DFT results

We ran rev-vdW-DF2//r2SCAN+rVV10 on a neutral O atom on C's site in 3C-SiC(001) 2×1 covered by H (1.52 nm² supercell) (remark: r2SCAN+rVV10 missed its lab check; includes a rearrangement of the surface) and found that its energy of segregation from the 8th to the 2nd atomic layer (negative when favoured) is -0.59 eV, its segregation energy from the eighth atomic layer to the fourth atomic layer (between the dimer rows) (negative if favourable) is 0.14 eV, its segregation energy from the eighth atomic layer to the fourth atomic layer (under a dimer row) (negative if favourable) is 0.30 eV and its energy of the substituent in layer 6 relative to layer 8 (negative if favourable) is 0.02 eV.